DFT results

- orthorhombic MgCdAs₄ [F222], superlattice with 1/1 periodicity: TASK electron effective mass 0.32 m0
- tetragonal Mg₂ScCu₃ [P4/mmm], lattice fixed to that of Mg₂ScPd₃: SG4 N(E) within ~0.2 eV of E_F 0.419 states/eV per atom
- Zr6IrPd [I4/mmm]: hybrid DFT (HSE06) formation enthalpy -0.5 eV per atom
- monoclinic SrTa₂S₄O₂ [C2]: rMS-RPBEl directional harmonic mean hole mass ⟨1/m_h*⟩⁻¹ 1.291 m0
- hexagonal RbBC [P6₃/mmc]: LAK atomic volume 13 Å³/atom
- tetragonal Ag₂CdPbTe₄ [I-42m]: hybrid DFT (HSE06) formation enthalpy -0.3 eV per atom
- rhombohedral Cd₄ZnS₄Se [R3m]: DFT-PBEsol (remark: doubtful) average high-frequency dielectric constant 6.657, orientationally averaged refractive index in the long-wavelength limit 2.580
- Nb5Si [Cmmm], on the lattice of Nb5Ga: DFT-PBEsol (remark: without LO-TO splitting) highest-frequency Γ mode without LO–TO splitting 279 1/cm